compound; system; method; remark; I_IR per cell (E ⊥ surface) [km/mol]
a-SiO2 with 4.1 surface OH sites per nm²; "band of the scissor of CH2 bonded to two C (mixed with the antisymmetric deformation of CH3 bonded to C; one mode per cell) at the reacting site after the step O-H* + Si(nPr)Cl3 → O-Si(nPr)Cl2* + HCl, A_cell = 1.5 nm²"; rev-vdW-DF2; "not checked against measurements; one small patch, and a learned potential made the glass; the product may have lower forms"; 0.3
otherwise H-terminated Si(001)-2×1; band of the rock of GeH3 bonded to Ge (2 modes per cell) at the reacting site before the step GeH3* → GeH* + H2(g) (at the two atoms of one dimer (Ge-GeH3 and Ge-H)), A_cell = 2.4 nm²; r2SCAN+rVV10; "not checked against measurements; this method's intensities are noisy on Si and Ge, and weak ones by twofold or more"; 1.3